With r²SCAN+rVV10 on rescaled PBEsol geometries, we obtain for the open step along [11-2] on the Ti-ended (111) surface of TiN (Fm-3m) (unreconstructed, one layer high, from the vicinal (7 11 9) surface with terraces 13.4 Å wide, lowest-energy edge termination in PBEsol at midway chemical potentials, whose least coordinated atom is Ti with 3 neighbours, with 1 more N atom per period than the crystal and its terraces would have) (remark: this method missed its lab check; a single point with large forces left, so relaxing it would change the energy; run without spin, though a magnetic state lies lower; the unreconstructed terrace may be unstable against steps) a formation energy per step period at the center of the chemical potential range bounded by the pure elements of -1131 meV, a ledge energy per unit length at the centre of the chemical potential window set by the pure elements of -218.1 meV/Å, a step formation energy per period in the Ti-rich limit (μ_Ti of pure Ti) of 914 meV and a step formation energy per period in the N-rich limit (μ_N of pure N) of -3177 meV.